Simulation summary

| formula | system | method | remark | result |
|---|---|---|---|---|
| N on C's site with added H near the interface of nitrided SiO2 on the polar faces of 4H-SiC | d = 1.4 Å into 4H-SiC, interface 1, 4H-SiC (0001) (Si face)/nitrided SiO$_2$ | r²SCAN | one site in one model; its depth differs with its charge; this method missed its lab check | N–H separation at charge state +2 1.037 Å; harmonic N-H stretching-mode wavenumber (q = +2) 3167 cm⁻¹; anharmonic ν(N-H), q = +2 2950 cm⁻¹; harmonic N–deuterium stretch wavenumber, q = +2 2314 cm⁻¹; anharmonic N-D LVM wavenumber, q = +2 2199 cm⁻¹ |
| a Ge dangling bond (backed by three Ge) with added NH2 near the interface of GeO2 on Ge(001) | 0.8 Å into the Ge from interface 1 | r²SCAN | one site in one model; this method missed its lab check | N–H separation at charge state 0 1.016 Å; harmonic N-H stretching-mode wavenumber (q = 0) 3503 cm⁻¹; anharmonic ν(N-H), q = 0 3358 cm⁻¹; harmonic N–deuterium stretch wavenumber, q = 0 2560 cm⁻¹; anharmonic N-D LVM wavenumber, q = 0 2482 cm⁻¹ |